Simulation summary

Within DD-RSH-CAM, a Cl dopant on an O site (Cl(O)) in α-quartz germanium(IV) oxide is found to have a distance from the Cl atom to its nearest neighbour, Ge (charge +1) of 2.10 Å, a displacement of the Cl atom from the lattice site (charge +1) of 0.38 Å, a distance from the Cl atom to its nearest neighbour, Ge (charge -1) of 2.32 Å and a displacement of the Cl atom from the lattice site (charge -1) of 1.56 Å.

Within DD-RSH-CAM, Cl on Se's site in Ge4Se3S (P-1) (an ordered alloy, on the 2i site with 3 Ge neighbours at a mean 2.56 Å) is found to have a distance from the Cl atom to its nearest neighbour, Ge (charge +1) of 2.50 Å, a displacement of the Cl atom from the lattice site (charge +1) of 0.21 Å, a distance from the Cl atom to its nearest neighbour, Ge (charge -1) of 2.38 Å and a displacement of the Cl atom from the lattice site (charge -1) of 0.26 Å.

A Cl interstitial (Clᵢ) in α-germanium(II) selenide (Pnma) was studied in DD-RSH-CAM (remark: the guest may have taken a host atom's site; this charge state isn't settled), where its distance from the Cl atom to its nearest neighbour, Ge (charge +3) equals 2.46 Å, its distance from the Cl atom to its nearest neighbour, Ge (charge +1) equals 2.44 Å and its distance from the Cl atom to its nearest neighbour, Ge (charge 0) equals 2.40 Å.